DFT results

We ran ωB97M-V//r²SCAN+rVV10 on MoCl5 adsorbed on bare Si(100), with buckled dimers (p(2×2)) (coverage 0.85 per nm², reacted: split into MoCl3 (on Si) and 2 × Cl (on Si), 2 Mo-Cl bonds opened) (remark: the same calculation in r2SCAN+rVV10 missed its lab check; other products may be lower) and found that its reactive adsorption energy from the gas (negative if exothermic) is -6.18 eV.
When SiMe3(NEt2) adsorbed on hydroxylated anatase TiO2(001), with 4.7 terminal OH per nm² (coverage 0.78 per nm², reacted: SiC7H20N (with H from the surface, unbound)) is calculated with ωB97M-V//r²SCAN+rVV10 (remark: not checked against measurements; the real surface's reconstruction is left out; other products may be lower), the reactive adsorption energy from the gas (negative if exothermic) is -1.27 eV.
When acetic acid adsorbed on bare monoclinic HfO2(001) (coverage 0.95 per nm², reacted: split into C2H3O (on Hf and O) and OH (on Hf), 1 C-O bond opened) is calculated with RPBE-D3//r²SCAN+rVV10 (remark: the surface is metastable, as it has a lower form; other products may be lower), the reactive adsorption energy from the gas (negative if exothermic) is -2.60 eV.
When octafluorocyclobutane adsorbed on bare TiN(100) (coverage 0.86 per nm², reacted: split into C4F6 (on Ti) and 2 × F (on Ti), 2 C-F bonds opened) is calculated with r²SCAN+rVV10 (remark: this method missed its lab check; other products may be lower), the reactive adsorption energy from the gas (negative if exothermic) is -4.41 eV.
We ran r²SCAN+rVV10 on GaMe3 adsorbed on Ru(0001), with a quarter layer of O in hcp hollows (2×2) (coverage 0.99 per nm², reacted: split into GaCH3 (on Ru) and 2 × CH3 (on Ru), 2 Ga-C bonds opened) (remark: not checked against measurements; other products may be lower) and found that its reactive adsorption energy from the gas (negative if exothermic) is -2.36 eV.
We ran HSE06-D3//r²SCAN+rVV10 on HfCl4 adsorbed on amorphous SiO2 functionalized with Si-CH3 groups at 4.1 per nm² (coverage 0.69 per nm², reacted: split into HfCl3 (on O) and Cl (on Si), 1 Hf-Cl bond opened) (remark: not checked against measurements; one small patch, and a learned potential made the glass; other products may be lower) and found that its reactive adsorption energy from the gas (negative if exothermic) is -1.54 eV.
When AlMe2(OiPr) adsorbed on bare Si0.5Ge0.5(100), with buckled dimers (p(2×2)) (coverage 0.82 per nm², reacted: split into AlC4H10O (on Ge and Si) and CH3 (on Si), 1 Al-C bond opened) is calculated with r²SCAN+rVV10 (remark: this method missed its lab check; one random arrangement of the alloy; counts from the monomer, though the vapour can be largely dimers; other products may be lower), the reactive adsorption energy from the gas (negative if exothermic) is -3.31 eV.
When CF3COOH adsorbed on amorphous Al2O3 with 7.2 OH per nm² (coverage 0.90 per nm², reacted: split into C2O2F3 (on Al) and H (on O), 1 O-H bond opened) is calculated with r²SCAN+rVV10 (remark: not checked against measurements; one small patch, and a learned potential made the glass; the surface is metastable, as it has a lower form; other products may be lower), the reactive adsorption energy from the gas (negative if exothermic) is -1.76 eV.
When TiCl4 on the hydroxylated (001) facet of monoclinic-phase ZrO2 bearing 7.5 bridging OH nm⁻² (coverage 0.93 per nm², reacted: split into TiCl3 (on O and Zr) and Cl (on Zr), 1 Ti-Cl bond opened) is calculated with HSE06-D3//r²SCAN+rVV10 (remark: not checked against measurements; other products may be lower), the reactive adsorption energy from the gas (negative if exothermic) is -2.44 eV.
We ran HSE06-D3//r²SCAN+rVV10 on hexafluoroacetylacetone (enol) adsorbed on bare AlN(10-10) (coverage 1.08 per nm², reacted: split into C5H2O2F5 (on Al and N) and F (on Al), 1 O-H and 1 C-F bonds opened and 1 O-H bond formed) (remark: not checked against measurements; other products may be lower) and found that its reactive adsorption energy from the gas (negative if exothermic) is -5.54 eV.